formula & symmetry & case & functional & remark & result \\
\hline
cubic zinc(II) sulfide & - & vacancy-assisted diffusion of substitutional Be on Zn sites, path: the lowest for long-range travel, charge -2 & DFT (r2SCAN) & not checked against measurements & activation energy for migration under hydrostatic strain, volume change -1.5% 1.691 eV; activation energy for migration under hydrostatic strain, volume change +1.5% 1.613 eV; lowest migration barrier over all orientations under -2% biaxial strain in the (001) plane 1.609 eV; lowest migration barrier over all orientations under +2% biaxial strain in the (001) plane 1.542 eV; E$_m$ under [110] uniaxial stress at -1% strain (most favourable orientation) 1.633 eV; E$_m$ under [110] uniaxial stress at +1% strain (most favourable orientation) 1.616 eV \\
wurtzite beryllia & - & vacancy-assisted diffusion of substitutional Ga on Be sites, path: the lowest for long-range travel within one plane, charge -1 & DFT (r2SCAN) & a rival form or path lies close; not checked against measurements & activation energy for migration under hydrostatic strain, volume change -1.5% 1.896 eV; activation energy for migration under hydrostatic strain, volume change +1.5% 1.786 eV; activation energy for migration under -2% biaxial strain in the (001) plane 1.780 eV; activation energy for migration under +2% biaxial strain in the (001) plane 1.845 eV; E$_m$ under [100] uniaxial stress at -1% strain (most favourable orientation) 1.826 eV; E$_m$ under [100] uniaxial stress at +1% strain (most favourable orientation) 1.840 eV \\
cubic boron arsenide & - & Be hopping between interstitial positions, path: the lowest for long-range travel, charge +2 & DFT (r2SCAN) & not checked against measurements & activation energy for migration under hydrostatic strain, volume change -1.5% 1.259 eV; activation energy for migration under hydrostatic strain, volume change +1.5% 1.189 eV; lowest migration barrier over all orientations under -2% biaxial strain in the (001) plane 1.291 eV; lowest migration barrier over all orientations under +2% biaxial strain in the (001) plane 1.146 eV; E$_m$ under [110] uniaxial stress at -1% strain (most favourable orientation) 1.231 eV; E$_m$ under [110] uniaxial stress at +1% strain (most favourable orientation) 1.197 eV \\
3C-SiC & F-43m & S migration by the interstitial mechanism, path: the lowest for long-range travel, charge +2 & DFT (r2SCAN) & a rival form or path lies close; not checked against measurements & activation energy for migration under hydrostatic strain, volume change -1.5% 2.426 eV; activation energy for migration under hydrostatic strain, volume change +1.5% 2.543 eV; lowest migration barrier over all orientations under -2% biaxial strain in the (001) plane 2.210 eV; lowest migration barrier over all orientations under +2% biaxial strain in the (001) plane 2.399 eV; E$_m$ under [110] uniaxial stress at -1% strain (most favourable orientation) 2.464 eV; E$_m$ under [110] uniaxial stress at +1% strain (most favourable orientation) 2.497 eV \\